First-principles data

Within HSE06 on r2SCAN geometries, an O atom (bonded to 1 Ga and 3 Zn; 3.97 Å from the defect) at an O vacancy holding two H (charge 0; as two H on metals; the missing O was bonded to 2 Ga and 2 Zn; nearest metals Ga at 1.9 Å, Zn at 2.3 Å, Zn at 2.7 Å, Zn at 3.0 Å and Ga at 3.0 Å) in a-GaZnO (Ga:Zn = 1:1) (remark: such values missed their lab check; a learned potential made the glass; the sign means little, as η is near 1) is found to have a quadrupole coupling C_Q of ¹⁷O of -2.82 MHz.
Within harmonic transition-state theory on optB88-vdW//rev-vdW-DF2, the reaction Ru(C2H5)F4* → RuF4* + C2H5* on Al-terminated RuAl(100) (remark: the same calculation in rev-vdW-DF2 missed its lab check on barriers; only an estimate, as no saddle converged) is found to have a log10 of the forward rate constant in s⁻¹ (200 °C) of -4.0, a log10 of the forward rate constant in s⁻¹ (300 °C) of -0.8, a log10 of the forward rate constant in s⁻¹ (400 °C) of 1.4 and a log10 of the backward rate constant in s⁻¹ (300 °C, per site at unit coverages) of -3.4.